compound; symmetry; method; remark; energy relative to the P21/m structure [meV/atom]
AlSBr; R3m, #160; DFT (LDA); doubtful: it includes the strain energy of another functional's geometry; -5.11
VHg intermetallic; Pm-3m, #221; WC; "not the ground state; doubtful: it includes the strain energy of another functional's geometry"; 208.5
SrScAgTe3; C2/m; rSCAN; doubtful: it includes the strain energy of another functional's geometry; 48.00